DFT results

| Compound | Case | Functional | Remark | Result |
|---|---|---|---|---|
| amorphous In-Ga-Zn-O (In:Ga:Zn = 1:3:6) | O atom (bonded to 1 Ga and 3 Zn; 2.95 Å from the defect) at an O vacancy (charge 0; the missing O was bonded to 1 In and 2 Zn; nearest metals Zn at 1.6 Å, Zn at 1.7 Å, In at 1.9 Å, Zn at 3.0 Å and Zn at 3.0 Å) | r²SCAN | such values missed their lab check; a learned potential made the glass | C_Q(¹⁷O) 2.14 MHz; asymmetry η_Q of the quadrupole coupling tensor 0.33 |
| amorphous InGaZnO4 of low density (5.24 g/cm³) | O atom (bonded to 1 In, 1 Ga and 2 Zn; 3.08 Å from the defect) at interstitial H (charge +1; as a hydroxyl; nearest metals Ga at 2.5 Å, Zn at 2.7 Å, In at 2.9 Å, Ga at 3.0 Å and In at 3.0 Å) | r²SCAN | such values missed their lab check; a learned potential made the glass; the sign means little, as η is near 1 | C_Q(¹⁷O) -1.83 MHz; asymmetry η_Q of the quadrupole coupling tensor 0.93 |
| amorphous In-Ga mixed oxide with a molar In-to-Ga ratio of 2:1 | O atom (bonded to 1 In and 3 Ga; 3.92 Å from the defect) at an O vacancy holding one H (charge +1; as H on metal; the missing O was bonded to 2 In and 1 Ga; nearest metals Ga at 1.9 Å, In at 2.0 Å, In at 2.1 Å, Ga at 3.4 Å and In at 3.6 Å) | HSE06 on r2SCAN geometries | such values missed their lab check; a learned potential made the glass | C_Q(¹⁷O) 2.57 MHz |
| amorphous In-Ga oxide (In:Ga = 1:1) | O atom (bonded to 4 In; 2.85 Å from the defect) at interstitial H (charge +1; as a hydroxyl; nearest metals In at 2.6 Å, In at 2.7 Å, In at 2.7 Å, In at 3.0 Å and Ga at 3.0 Å) | LAK on r2SCAN geometries | such values missed their lab check; a learned potential made the glass; includes a lasting rearrangement of the glass; the sign means little, as η is near 1 | C_Q(¹⁷O) -2.05 MHz |
| amorphous Ga-Zn mixed oxide with a molar Ga-to-Zn ratio of 5:1 | O atom (bonded to 4 Ga; 3.13 Å from the defect) at an O vacancy holding one H (charge -1; as H on metal; the missing O was bonded to 3 Ga; nearest metals Ga at 1.3 Å, Ga at 2.0 Å, Ga at 2.4 Å, Ga at 3.0 Å and Ga at 3.5 Å) | r²SCAN | such values missed their lab check; a learned potential made the glass; metals trap two of the electrons, and in HSE06 such forms are almost never as stable as charge +1 | C_Q(¹⁷O) 2.36 MHz; asymmetry η_Q of the quadrupole coupling tensor 0.22 |
| amorphous In-Ga-Zn-O (In:Ga:Zn = 4:2:3) | O atom (bonded to 3 In; to 3 In and 1 Zn without the defect; 2.64 Å from the defect) at an O vacancy holding one H (charge +1; as H on metal; the missing O was bonded to 1 In, 1 Ga and 2 Zn; nearest metals Ga at 1.7 Å, Zn at 2.1 Å, In at 2.5 Å, Zn at 2.8 Å and Zn at 3.5 Å) | LAK on r2SCAN geometries | such values missed their lab check; a learned potential made the glass | C_Q(¹⁷O) 4.32 MHz |
| amorphous In-Ga-Zn-O (In:Ga:Zn = 10:1:1) | O atom (of a hydroxyl; neighbours Ga at 1.89 Å (which has 5 O), In at 2.18 Å (5 O); H at 0.976 Å; 0.98 Å from the defect) at interstitial H (charge -1; as a hydroxyl; nearest metals Zn at 2.3 Å, Ga at 2.4 Å, In at 2.6 Å, In at 2.6 Å and In at 2.9 Å) | HSE06 on r2SCAN geometries | such values missed their lab check; a learned potential made the glass; it may ionize in a larger cell; metals trap two of the electrons, and in HSE06 such forms are almost never as stable as charge +1; includes a lasting rearrangement of the glass; the sign means little, as η is near 1 | C_Q(¹⁷O) 6.06 MHz; asymmetry η_Q of the quadrupole coupling tensor 0.87 |
| amorphous In-Ga-Zn oxide (In:Ga:Zn = 2:2:1) | O atom (bonded to 3 In at 2.08 to 2.14 Å), defect-free, quenched sample 5 | r²SCAN | such values missed their lab check; a learned potential made the glass | C_Q(¹⁷O) 6.14 MHz; asymmetry η_Q of the quadrupole coupling tensor 0.77 |
| amorphous In-Ga-Zn oxide (In:Ga:Zn = 1:3:2) | O atom (bonded to 2 In and 2 Ga at 1.91 to 2.18 Å), defect-free, quenched sample 5 | LAK on r2SCAN geometries | such values missed their lab check; a learned potential made the glass | C_Q(¹⁷O) -0.74 MHz |
| glassy Ga2O3 | O atom (bonded to 3 Ga at 1.82 to 1.89 Å), pristine, quenched model 4 | r²SCAN | such values missed their lab check; a learned potential made the glass | C_Q(¹⁷O) 5.05 MHz; asymmetry η_Q of the quadrupole coupling tensor 0.33 |
| amorphous In-Ga-Zn oxide (In:Ga:Zn = 1:1:2) | O atom (bonded to 2 In and 2 Zn; to 2 In and 1 Zn without the defect; 3.15 Å from the defect) at an O vacancy holding one H (charge -1; as H on metal; the missing O was bonded to 2 In and 2 Zn; nearest metals In at 1.7 Å, Zn at 1.9 Å, Zn at 2.0 Å, Zn at 2.6 Å and Zn at 3.3 Å) | LAK on r2SCAN geometries | such values missed their lab check; a learned potential made the glass; it may ionize in a larger cell; metals trap two of the electrons, and in HSE06 such forms are almost never as stable as charge +1; includes a lasting rearrangement of the glass | C_Q(¹⁷O) -3.06 MHz |
| amorphous In-Ga-Zn-O (In:Ga:Zn = 1:2:1) | O atom (neighbours Ga at 1.79 Å (which has 4 O), Zn at 1.92 Å (4 O), In at 2.13 Å (5 O); 2.84 Å from the defect) at an O vacancy holding one H (charge +1; as H on metal; the missing O was bonded to 2 In and 1 Ga; nearest metals In at 2.0 Å, In at 2.1 Å, Ga at 3.0 Å, In at 3.3 Å and Zn at 3.3 Å) | LAK on r2SCAN geometries | such values missed their lab check; a learned potential made the glass | C_Q(¹⁷O) 5.30 MHz; asymmetry η_Q of the quadrupole coupling tensor 0.25 |
| amorphous In-Ga-Zn-O (In:Ga:Zn = 1:1:4) | O atom (bonded to 2 In, 1 Ga and 1 Zn; 2.72 Å from the defect) at an O vacancy (charge 0; the missing O was bonded to 1 In, 1 Ga and 1 Zn; nearest metals Ga at 1.4 Å, In at 1.8 Å, Zn at 2.5 Å, In at 3.5 Å and In at 3.5 Å) | HSE06 on r2SCAN geometries | such values missed their lab check; a learned potential made the glass | C_Q(¹⁷O) 2.55 MHz |
| amorphous In-Ga mixed oxide with a molar In-to-Ga ratio of 3:1 | O atom (bonded to 3 In; 3.62 Å from the defect) at interstitial H (charge +1; as a hydroxyl; nearest metals In at 2.8 Å, Ga at 2.9 Å, In at 2.9 Å, In at 3.1 Å and In at 3.1 Å) | r²SCAN | such values missed their lab check; a learned potential made the glass; includes a lasting rearrangement of the glass | C_Q(¹⁷O) 4.92 MHz; asymmetry η_Q of the quadrupole coupling tensor 0.43 |
| amorphous In-Ga-Zn-O (In:Ga:Zn = 4:1:1) | O atom (bonded to 2 In and 1 Ga; 3.05 Å from the defect) at an O vacancy (charge +2; the missing O was bonded to 2 In and 1 Ga; nearest metals In at 2.1 Å, In at 2.2 Å, Ga at 2.2 Å, In at 3.2 Å and In at 3.9 Å) | LAK on r2SCAN geometries | such values missed their lab check; a learned potential made the glass | C_Q(¹⁷O) -4.53 MHz |
| amorphous Ga-Zn oxide (Ga:Zn = 1:1) | O atom (neighbours Ga at 1.86 Å (which has 5 O), Zn at 1.93 Å (4 O), Zn at 1.95 Å (5 O); 3.22 Å from the defect) at an O vacancy (charge +2; the missing O was bonded to 1 Ga and 3 Zn; nearest metals Ga at 2.5 Å, Zn at 2.6 Å, Zn at 2.7 Å, Zn at 2.8 Å and Ga at 3.6 Å) | r²SCAN | such values missed their lab check; a learned potential made the glass; includes a lasting rearrangement of the glass | C_Q(¹⁷O) -2.81 MHz; asymmetry η_Q of the quadrupole coupling tensor 0.41 |